DFT results

Sc₂AsPSe₈ in P1, in the unit cell of Au₂AsPSe₈ / r²SCAN+D3(BJ) / lowest optical phonon at the zone centre (negative if imaginary): 28.58 cm⁻¹
Sb₃GaN₄ in P3m1 / N12 / bulk modulus: 104 GPa